Calculated properties

| formula | case | theory | remark | change in the electron barrier on polarization switching (pointing away from the electrode minus toward it) [eV] |
|---|---|---|---|---|
| a shorted capacitor of polar (Pca21) HfO2 (001) between Ir(111) electrodes | 8 cation planes thick, fcc Ir strained to fit the film, abrupt single-domain model, polarization counted from cubic fluorite | PBEsol on r2SCAN+rVV10 geometries | the same calculation in r2SCAN+rVV10 missed its lab check; the electrode is strained by up to 6.4%; includes any change in the interface's bonding | -0.04 |
| a shorted capacitor of polar (Pca21) Hf0.5Zr0.5O2 (001) between Ir(110) electrodes | 8 cation planes thick, ordered alloy, fcc Ir strained to fit the film, abrupt single-domain model, polarization counted from cubic fluorite | RPBE on r2SCAN+rVV10 geometries | the same calculation in r2SCAN+rVV10 missed its lab check; includes any change in the interface's bonding | -0.10 |
| a shorted capacitor of wurtzite AlN (0001) between Si-ended NiSi2(111) electrodes | 8 cation planes thick, fluorite-type NiSi2 strained to fit the film, abrupt single-domain model | PBEsol on r2SCAN+rVV10 geometries | the same calculation in r2SCAN+rVV10 missed its lab check; the electrode is strained by up to 5.8%; an electrode reconstructed; includes any change in the interface's bonding | -0.90 |
| CoAl/Al0.67Sc0.33N/CoAl stack in short circuit ((0001)-oriented wurtzite film, Al-terminated (001) electrodes) | 8-cation-plane alloy film, zigzag-chain minority-cation order, CsCl-type CoAl strained to match, abrupt contacts, single-domain state | LDA on r2SCAN+rVV10 geometries | the same calculation in r2SCAN+rVV10 missed its lab check; sensitive to spin; includes any change in the interface's bonding | -0.79 |
| parallel-plate capacitor of wurtzite-type Al0.67Sc0.33N(0001) with both Al(111) plates grounded | 8 cation planes thick, ordered alloy with zigzag chains of the rarer cation, fcc Al strained to fit the film, abrupt single-domain model, with 1/3 N removed for each outermost cation at its top interface, at the top electrode | TASK on r2SCAN+rVV10 geometries | the same calculation in r2SCAN+rVV10 missed its lab check; an electrode reconstructed; includes any change in the interface's bonding | 0.28 |
| short-circuited WN(0001)/HfO2(001)/WN(0001) capacitor with a polar Pca2_1 film and N-terminated electrodes | single-domain slab with 8 cation planes, WN in the NiAs structure strained to fit it, atomically abrupt interfaces, polarization measured from the cubic fluorite structure | PBEsol on r2SCAN+rVV10 geometries | the same calculation in r2SCAN+rVV10 missed its lab check; the electrode is strained by up to 6.7%; an electrode reconstructed; includes any change in the interface's bonding | -2.39 |
| short-circuited IrAl(110)/ZrO2(001)/IrAl(110) capacitor with a ferroelectric Pca2_1 film | single-domain slab with 8 cation planes, IrAl in the CsCl structure strained to fit it, atomically abrupt interfaces, polarization measured from the cubic fluorite structure | TASK on r2SCAN+rVV10 geometries | the same calculation in r2SCAN+rVV10 missed its lab check; sensitive to the k-mesh; includes any change in the interface's bonding | -0.14 |
| tetragonal BaTiO3(001) film (space group P4mm) between two short-circuited SrO-terminated SrRuO3(001) electrodes | abrupt interfaces, cubic-phase perovskite SrRuO3 strained to match a single-domain, TiO2-terminated film of 17 cation planes | PBEsol on r2SCAN+rVV10 geometries | the same calculation in r2SCAN+rVV10 missed its lab check; a band edge may be pinned at the Fermi level; includes any change in the interface's bonding | 0.64 |